Computed values

[r2SCAN] GeIrS [P21/c], carriers: holes, per-atom: 0.02: SC transition temperature (r2SCAN, hole-doped, 0.02 h⁺/atom) = 0.0 K, r2SCAN superconducting transition temperature from anisotropic theory with 0.02 holes per atom = 0.0 K, r2SCAN electron-phonon coupling constant λ at a doping of 0.02 holes per atom = 0.20, logarithmic average phonon frequency ω_log at 0.02 holes per atom in r2SCAN = 21.8 meV